* amorphous Hf72Si28 oxynitride with 50% N: r²SCAN+rVV10 (remark: a learned potential made the glass) ion-clamped dielectric constant 5.14, static dielectric constant 19.7
* amorphous Ge31As22S26Se21: r²SCAN+rVV10 (remark: a learned potential made the glass) ion-clamped dielectric constant 8.54, static dielectric constant 12.8
* silicon aluminum oxide glass (Al/(Si+Al) = 0.3): r²SCAN+rVV10 (remark: a learned potential made the glass) ion-clamped dielectric constant 2.29, static dielectric constant 4.71
* boron phosphorus calcium oxide glass (P/(B+P+Ca) = 0.22, Ca/(B+P+Ca) = 0.17): r²SCAN+rVV10 (remark: a learned potential made the glass) ion-clamped dielectric constant 2.43, static dielectric constant 6.05
* silicon yttrium potassium calcium oxide glass (Y/(Si+Y+K+Ca) = 0.29, K/(Si+Y+K+Ca) = 0.13, Ca/(Si+Y+K+Ca) = 0.06): r²SCAN+rVV10 (remark: a learned potential made the glass) ion-clamped dielectric constant 2.72, static dielectric constant 9.02
* lanthanum silicon oxide glass (Si/(La+Si) = 0.42): r²SCAN+rVV10 (remark: a learned potential made the glass) ion-clamped dielectric constant 3.45, static dielectric constant 16.2
* AsS3 glass: r²SCAN+rVV10 (remark: a learned potential made the glass) ion-clamped dielectric constant 5.27, static dielectric constant 6.65
* Se-Ge-As-Sb glass (9 at.% Ge, 5 at.% As and 5 at.% Sb, balance Se): r²SCAN+rVV10 (remark: a learned potential made the glass) ion-clamped dielectric constant 7.61, static dielectric constant 10.8